Computed values

Ge(110) surface with each topmost Ge atom bonded to one H atom, etch step (*Ge)(*GeH)2GeH + HBr(g) → (*Ge)(*GeH)GeHBr + *GeH2 (HBr breaking the Ge-Ge chain bond), periodic slab with a lateral area of 1.36 nm²
functional: transition-state theory on rev-vdW-DF2//r²SCAN+rVV10
remark: r2SCAN+rVV10 missed its lab check on barriers
log10 of the rate of crossing the barrier in s⁻¹ (from the gas at 1 Torr, per free site, 25 °C): -20.2
log10 of the rate of crossing the barrier in s⁻¹ (from the gas at 1 Torr, per free site, 250 °C): -10.1
log10 of the rate of crossing the barrier in s⁻¹ (from the gas at 1 Torr, per free site, 600 °C): -4.6
log10 of the rate constant of crossing the barrier in s⁻¹ (from the adsorbed state, 25 °C): -13.4
log10 of the rate constant of crossing the barrier in s⁻¹ (from the adsorbed state, 250 °C): -2.3

Si(111), with one H on each top Si atom, surface Si atom (bonded to 3 Si, and to O of the adsorbate; level with the adsorbate-free surface's top heavy atom) beside reacted hexafluoroacetylacetone (enol) (turned into C5H3F6O2 (with H from the slab, on Si)), coverage 0.87 per nm²
functional: PBEsol ΔSCF on r²SCAN+rVV10 geometries
remark: its lab check passed, but had no case like this; other products may be lower
core-level Si 2p3/2 binding energy (from the vacuum level of the adsorbate-free surface, calibrated to one measured line): 104.98 eV
core-level Si 2p3/2 binding-energy shift (relative to the substrate's own line): 0.85 eV

IrCuB (Fdd2), r2SCAN structure, axes c < a < b
functional: HSE06 + Boltzmann transport with a constant relaxation time
remark: the same calculation in r2SCAN missed its lab check on Hall coefficients for a constant mean free path
ordinary weak-field Hall coefficient at 295 K (negative if electron-like) (field along a): 4.27 ×10⁻¹⁰ m³/C
ordinary weak-field Hall coefficient at 295 K (negative if electron-like) (field along b): -3.74 ×10⁻¹⁰ m³/C
ordinary weak-field Hall coefficient at 295 K (negative if electron-like) (field along c): -3.80 ×10⁻¹⁰ m³/C
ordinary weak-field Hall coefficient at 295 K (negative if electron-like) (averaged over directions): -1.09 ×10⁻¹⁰ m³/C

the gas-phase reaction Zr(NMe2)3(OAc) → Zr(NMe2)3 + OAc
functional: a collision-limit estimate on ωB97M(2)//PBE0-D3(BJ)
remark: not checked against measurements; the functionals disagree widely
log10 of an upper bound on the high-pressure rate constant in s⁻¹ (200 °C): -41.3
log10 of an upper bound on the high-pressure rate constant in s⁻¹ (300 °C): -30.6
log10 of an upper bound on the high-pressure rate constant in s⁻¹ (400 °C): -23.2

molybdenum interstitial in amorphous HfSiO₄, average of the lowest-energy sites of the cells
functional: DD-PBE0 on r²SCAN geometries
remark: not checked against measurements; a learned potential made the glass
transition level above valence band (+4/+3): 2.30 eV
transition level above valence band (+3/+2): 3.67 eV
transition level above valence band (+2/+1): 4.94 eV

clean (100)-oriented TiN surface, bis(cyclopentadienyl)dihydridomolybdenum adsorbed on a full inhibitor layer of butanethiol (bound by BuSH → C4H9S* + ½ H2; 5.6 per nm²), less one molecule per cell,, lateral cell area: 1.78 nm²
functional: optB88-vdW//r²SCAN+rVV10
remark: not checked against measurements; the reference layer relaxed to a lower form
molecular adsorption energy (negative if bound): -0.67 eV

bare AlN(10-10), band of the Mo-O stretch of O bonded to Mo (one mode per cell) at the reacting site after the step MoO2Cl2 → MoO2Cl* + Cl*, lateral cell size 0.9 nm²
functional: r²SCAN+rVV10
remark: not checked against measurements; the product may have lower forms
infrared intensity (per cell, field normal to the surface): 0.9 km/mol

formation of Ir(CH₂CHCH₂)(SiH₂Cl)Cl(CO)₂ from Ir(CH₂CHCH₂)(CO)₂ and SiH₂Cl₂ by gas-phase oxidative addition
functional: r²SCAN-D4//ωB97X-D3(BJ)
remark: the same calculation in ωB97M-V missed its lab check on activation energies
activation enthalpy at 298 K (from separated reactants, singlet path): 55.9 kJ/mol